DFT results

We ran DFT-PBE on ordered CdSe0.5Te0.5 (11-20) (#160) (t_film = 8.9 Å) and found that its CBM depth below vacuum is 4.04 eV.
We ran DFT-PBEsol on cesium tetrabromoaluminate (100) (#62) (t_film = 12.6 Å) and found that its CBM depth below vacuum is 2.21 eV.
When a sheet of Hf3SeS5 is calculated with DFT-HSE06, the CBM depth below vacuum is 4.85 eV.
When Na2Zn2S3 (010) (#14) (t_film = 7.1 Å) is calculated with DFT-PBEsol, the CBM depth below vacuum is 2.43 eV.
When a 2D sheet of ordered In0.5Ga0.5Se (#160) (thickness of 4 layers) is calculated with DFT (LDA) (remark: doubtful), the CBM depth below vacuum is 5.24 eV.
We ran DFT (LDA) on ordered Zr0.25Ti0.75O2 (100) (#65) (t_film = 9.7 Å) and found that its CBM depth below vacuum is 6.06 eV.
When a sheet of SnSb2Te4 (R-3m) (1 layer) is calculated with optB88-vdW, the CBM depth below vacuum is 4.47 eV.
We ran PBEsol+D3(BJ) on a 2D sheet of Ga3Se2S (#8) (number of layers: 1) (remark: doubtful) and found that its CBM depth below vacuum is 3.98 eV.
We ran DFT-PBE on ordered GeS0.5Se0.25Te0.25 (010) (#8) (t_film = 7.9 Å) and found that its CBM depth below vacuum is 4.14 eV.
We ran DFT-PBEsol on the (10-10) surface of wurtzite AlP (P63mc) (6.7 Å film) and found that its CBM depth below vacuum is 3.97 eV.
We ran HSEsol on titanium orthosilicate (100) (#65) (t_film = 9.4 Å) and found that its CBM depth below vacuum is 6.59 eV.
We ran optB88-vdW on a (001) film of AlTaO4 (about 10 Å thick, with Se for the outermost O) and found that its CBM depth below vacuum is 4.98 eV.
We ran DFT-PBE on the (010) surface of γ-Y2Si2O7 (P21/c) (16.2 Å film) and found that its CBM depth below vacuum is 2.17 eV.
We ran DFT-PBEsol on a 2D sheet of WSSe (remark: doubtful) and found that its CBM depth below vacuum is 3.29 eV.
When ordered Ge0.4Si0.6 (100) (#12) (slab thickness 11.4 Å, H-passivated) is calculated with DFT-PBE, the CBM depth below vacuum is 3.63 eV.
When 3C-silicon carbide (110) (slab thickness 7.7 Å, H-passivated) is calculated with DFT-PBEsol, the CBM depth below vacuum is 3.15 eV.
We ran PBE+D3 on lanthanum orthoantimonate (001) (#60) (t_film = 7.7 Å) and found that its CBM depth below vacuum is 4.32 eV.
When a 2D sheet of germanium phosphide is calculated with DFT-HSE06, the CBM depth below vacuum is 3.74 eV.
When magnesium oxide (110) (#225) (t_film = 8.9 Å) is calculated with DFT (LDA), the CBM depth below vacuum is 2.50 eV. Measurements on MgO (Fm-3m) find an electron affinity of 1 eV.
We ran PBE+D3(BJ) on a 2D sheet of arsenic triselenide (#12) (thickness of 2 layers) and found that its CBM depth below vacuum is 4.39 eV.
When a 2D sheet of 2H-tungsten ditelluride (#194) (thickness of 3 layers) is calculated with rev-vdW-DF2, the CBM depth below vacuum is 3.92 eV.
We ran DFT-r2SCAN on the (001) surface of geversite (platinum diantimonide) (t_film = 6.5 Å) and found that its CBM depth below vacuum is 4.56 eV.
When the (010) surface of GeSiO4 (Pc) (10.2 Å film) is calculated with PBE+D3, the CBM depth below vacuum is 4.47 eV.
We ran DFT-PBEsol on hexagonal germanium dioxide (0001) (t_film = 5.7 Å) and found that its CBM depth below vacuum is 6.05 eV.